1. Sc2S3 (C2/m, monoclinic): MACE-MPA-0+D3(BJ) (machine-learned potential) (remark: without LO-TO splitting) highest-frequency Γ mode without LO–TO splitting 377 cm^-1